Computed values

Al3AsInN3 (R3m, no. 160), (0001) biaxial strain, ε∥ = +1.5%, ε⊥ = 0 by MACE-MPA-0 (machine-learned potential) (remark: without LO-TO splitting) -> highest zone-center phonon frequency 692 cm⁻¹
scandium niobate (ScNbO4) (F-43m, no. 216), at the lattice parameters of AlNbO4 by SevenNet-0+D3(BJ) (machine-learned potential) (remark: without LO-TO splitting) -> highest zone-center phonon frequency 1205 cm⁻¹